4-layer stack of BN in Ab Bc Cb Ba stacking, sites lettered from the bottom, anions in capitals; optB86b-vdW (remark: not checked against measurements); a (fixed at the monolayer value) 2.510 Å; interlayer binding energy E$_{b}$ per interface 25.27 meV Å⁻²; dipole potential step (upper vacuum relative to lower vacuum) 286.9 mV; 2D electric polarization along the upward surface normal 2.540 pC/m
4-layer stack of GaSe in AbbA BccB CaaC AbbA stacking, sites lettered from the bottom, anions in capitals; optB86b-vdW (remark: not checked against measurements); a (fixed at the monolayer value) 3.773 Å; interlayer binding energy E$_{b}$ per interface 18.73 meV Å⁻²; dipole potential step (upper vacuum relative to lower vacuum) -70.6 mV; 2D electric polarization along the upward surface normal -0.625 pC/m
a 5-layer stack of WS2 in AbA CaC BcB AbA BaB stacking, sites lettered from the bottom, anions in capitals; optB86b-vdW (remark: not checked against measurements); a (fixed at the monolayer value) 3.168 Å; interlayer binding energy E$_{b}$ per interface 25.18 meV Å⁻²; dipole potential step (upper vacuum relative to lower vacuum) 172.9 mV; 2D electric polarization along the upward surface normal 1.531 pC/m
single-layer Ga$_{2}$Se$_{3}$ with an α-In$_{2}$Se$_{3}$-type structure, at -4% biaxial strain, relaxed from a polar start, fourfold metal below and sixfold above; r2SCAN+rVV10 (remark: not checked against measurements); cell parameter a 3.625 Å; thickness d (outermost atomic plane to outermost atomic plane) 6.43 Å; height of the middle anion above the metals' mean 0.344 Å; 2D electric polarization along the upward surface normal -12.19 pC/m; electrostatic potential jump across the slab, top minus bottom vacuum -1.376 V; mean in-plane 2D stress (positive if tensile) -6.68 N/m
180°-twisted (antiparallel) HfS$_{2}$ bilayer whose stacking slides from AbC AcB to AbC BaC, under a vertical pressure of 4 GPa, sites lettered from the bottom, anions in capitals; r2SCAN+rVV10 (remark: not checked against measurements); a (fixed at the monolayer value) 3.627 Å; Δ(V$_{vac}$,top − V$_{vac}$,bottom) -56.8 mV; out-of-plane 2D switchable polarisation (magnitude of ΔP$_{z}$/2) 0.251 pC/m; interlayer sliding barrier 33.40 meV per unit cell; interlayer slip barrier per unit interface area 2.932 meV Å⁻²; interlayer shear strength 700 MPa
a bilayer of α-In2Se3-type Ga2S3 (fourfold side up) on α-In2Se3-type Ga2S3 (fourfold side down) sliding from AbBcA BcAaB to AbBcA CaBbC stacking, sites lettered from the bottom, anions in capitals; rev-vdW-DF2 (remark: not checked against measurements); a (fixed at the monolayer value) 3.616 Å
MoS$_{2}$ (4 ML, layer sequence AbA BcB CbC AcA), sites lettered from the bottom, anions in capitals; optB86b-vdW (remark: not checked against measurements); a (fixed at the monolayer value) 3.161 Å; interlayer binding energy E$_{b}$ per interface 25.26 meV Å⁻²; dipole potential step (upper vacuum relative to lower vacuum) 0.0 mV; 2D electric polarization along the upward surface normal 0.000 pC/m
180°-twisted (antiparallel) SnSe$_{2}$ bilayer whose stacking slides from AbC AcB to AbC BaC, under a vertical pressure of 8 GPa, sites lettered from the bottom, anions in capitals; rev-vdW-DF2 (remark: not checked against measurements); a (fixed at the monolayer value) 3.838 Å; Δ(V$_{vac}$,top − V$_{vac}$,bottom) -145.2 mV; out-of-plane 2D switchable polarisation (magnitude of ΔP$_{z}$/2) 0.643 pC/m; monolayer 2D elastic constant C11 62.0 N/m; monolayer 2D elastic constant C12 14.7 N/m
a bilayer of PtSSe (S-Pt-Se from the bottom) on H-MoTe2 sliding from AbA BaC to AbA CbA stacking, sites lettered from the bottom, anions in capitals, strained to a common lattice; rev-vdW-DF2 (remark: not checked against measurements); cell parameter a 3.573 Å; Δ(V$_{vac}$,top − V$_{vac}$,bottom) -124.5 mV; out-of-plane 2D switchable polarisation (magnitude of ΔP$_{z}$/2) 0.551 pC/m
monolayer WSe$_{2}$ sandwiched between two MoSe$_{2}$ monolayers in AbA BcB AbA registry, sites lettered from the bottom, anions in capitals, strained to a common lattice; rev-vdW-DF2 (remark: not checked against measurements); cell parameter a 3.296 Å; interlayer binding energy E$_{b}$ per interface 22.37 meV Å⁻²; dipole potential step (upper vacuum relative to lower vacuum) 0.0 mV; 2D electric polarization along the upward surface normal 0.000 pC/m
180°-twisted (antiparallel) PtSe$_{2}$ bilayer whose stacking slides from AbC AcB to AbC BaC, at -4% biaxial strain, sites lettered from the bottom, anions in capitals; optB86b-vdW (remark: not checked against measurements); in-plane lattice constant held at that of the equally strained single layer 3.561 Å; Δ(V$_{vac}$,top − V$_{vac}$,bottom) -144.5 mV; out-of-plane 2D switchable polarisation (magnitude of ΔP$_{z}$/2) 0.640 pC/m; monolayer 2D elastic constant C11 76.2 N/m; monolayer 2D elastic constant C12 26.2 N/m
4-layer-thick WSe$_{2}$ sheet with an AbA-BcB-CaC-AbA stacking arrangement, sites lettered from the bottom, anions in capitals; r2SCAN+rVV10; a (fixed at the monolayer value) 3.303 Å; dipole potential step (upper vacuum relative to lower vacuum) -143.6 mV; 2D electric polarization along the upward surface normal -1.271 pC/m
6-layer stack of H-MoTe2 in AbA BcB AbA BcB AbA BcB stacking, sites lettered from the bottom, anions in capitals; DFT-LDA (remark: not checked against measurements); a (fixed at the monolayer value) 3.465 Å; dipole potential step (upper vacuum relative to lower vacuum) -70.5 mV; 2D electric polarization along the upward surface normal -0.624 pC/m
a parallel bilayer of SnSe2 on ZrSe2 sliding from AbC AbC to AbC BcA stacking, sites lettered from the bottom, anions in capitals, strained to a common lattice; DFT-LDA (remark: not checked against measurements); cell parameter a 3.740 Å; Δ(V$_{vac}$,top − V$_{vac}$,bottom) -75.8 mV; out-of-plane 2D switchable polarisation (magnitude of ΔP$_{z}$/2) 0.336 pC/m; sliding barrier (out of AbC AbC stacking) 36.35 meV per unit cell; sliding barrier per area (out of AbC AbC stacking) 3.000 meV/Å²; sliding barrier (out of AbC BcA stacking) 3.70 meV per unit cell
stack of MoS2, WS2 and WS2 (bottom to top) in AbA BcB CaC stacking, sites lettered from the bottom, anions in capitals, strained to a common lattice; r2SCAN+rVV10 (remark: not checked against measurements); cell parameter a 3.173 Å; isotropic in-plane strain imposed on the MoS$_{2}$ layer 0.05 %; isotropic in-plane strain imposed on the WS$_{2}$ layer -0.02 %; interlayer binding energy E$_{b}$ per interface 21.93 meV Å⁻²; dipole potential step (upper vacuum relative to lower vacuum) -76.2 mV; 2D electric polarization along the upward surface normal -0.675 pC/m
bilayer α-In$_{2}$Se$_{3}$ (tetrahedral sides facing each other) sliding from AcBbA BcCaB to AcBbA CaAbC stacking, at +4% biaxial strain, sites lettered from the bottom, anions in capitals; DFT-LDA (remark: not checked against measurements); in-plane lattice constant held at that of the equally strained single layer 4.141 Å; Δ(V$_{vac}$,top − V$_{vac}$,bottom) -49.8 mV; out-of-plane 2D switchable polarisation (magnitude of ΔP$_{z}$/2) 0.220 pC/m; interlayer shear strength 444 MPa; monolayer 2D elastic constant C11 54.8 N/m; monolayer 2D elastic constant C12 19.8 N/m